Computed values

Crystal & Symmetry & Method & Result \\
\hline
Ac2AgSbO6 & C2/m & r2SCAN & energy spacing of the two uppermost valence bands 0.55 eV \\
Zr5AuIn4 & P4/mmm & r2SCAN & occupation n_4d per Zr atom 3.1; EF-referenced center of mass of the occupied Zr 4d partial DOS -1.69 eV; occupation n_5d per Au atom 9.5; EF-referenced center of mass of the occupied Au 5d partial DOS -5.22 eV; occupation n_5s per In atom 1.1; EF-referenced center of mass of the occupied In 5s partial DOS -6.18 eV \\